Calculated properties

formula & space group & system & theory & average volume per atom [Å³/atom] \\
\hline
Sr2HfTiO6 & P4/mmm & at 10 GPa & r²SCAN+D3(BJ)-ATM & 12.3 \\
monoclinic CsNa2TaSe3O & Cm, no. 8 & - & DFT-PBEsol & 28.4 \\